a shorted capacitor of polar (Pca21) HfO2 (111) between Ru(0001) electrodes, 6 cation planes thick, hcp Ru strained to fit the film, abrupt single-domain model, polarization counted from cubic fluorite, polarized from bottom to top, with one O vacancy just under cation plane 6 from the bottom (by its place in the cubic fluorite), on a site that is threefold in the bulk, one per 45 Å², neutral cell, planes counted from the interface that the polarization points away from by r²SCAN+rVV10 (remark: not checked against measurements) → layer-resolved out-of-plane cation–anion polar shift (cation layer 1) 0.13 Å, layer-resolved out-of-plane cation–anion polar shift (cation layer 2) 0.16 Å, layer-resolved out-of-plane cation–anion polar shift (cation layer 3) 0.15 Å, layer-resolved out-of-plane cation–anion polar shift (cation layer 4) 0.15 Å, layer-resolved out-of-plane cation–anion polar shift (cation layer 5) 0.15 Å, layer-resolved out-of-plane cation–anion polar shift (cation layer 6) 0.43 Å
short-circuited TiN(111)/HfO2(001)/TiN(111) capacitor with a polar Pca2_1 film and Ti-terminated electrodes, 8 cation planes thick, rock-salt TiN strained to fit the film, abrupt single-domain model, polarization counted from cubic fluorite, with 1/2 O added for each outermost cation at its top interface, polarized away from the top interface, planes counted from the interface that the polarization points away from by r²SCAN+rVV10 (remark: not checked against measurements) → layer-resolved out-of-plane cation–anion polar shift (cation layer 1) 0.33 Å, layer-resolved out-of-plane cation–anion polar shift (cation layer 2) 0.28 Å, layer-resolved out-of-plane cation–anion polar shift (cation layer 3) 0.29 Å, layer-resolved out-of-plane cation–anion polar shift (cation layer 4) 0.30 Å, layer-resolved out-of-plane cation–anion polar shift (cation layer 5) 0.30 Å, layer-resolved out-of-plane cation–anion polar shift (cation layer 6) 0.30 Å
wurtzite AlN(0001) film sandwiched between Ti-terminated TiN(111) electrodes under short-circuit conditions, 8 cation planes thick, rock-salt TiN strained to fit the film, abrupt single-domain model, with 2/3 N added for each outermost cation at its top interface, polarized toward the top interface, planes counted from the interface that the polarization points away from by r²SCAN+rVV10 (remark: not checked against measurements) → layer-resolved out-of-plane cation–anion polar shift (cation layer 1) 0.59 Å, layer-resolved out-of-plane cation–anion polar shift (cation layer 2) 0.60 Å, layer-resolved out-of-plane cation–anion polar shift (cation layer 3) 0.60 Å, layer-resolved out-of-plane cation–anion polar shift (cation layer 4) 0.60 Å, layer-resolved out-of-plane cation–anion polar shift (cation layer 5) 0.60 Å, layer-resolved out-of-plane cation–anion polar shift (cation layer 6) 0.60 Å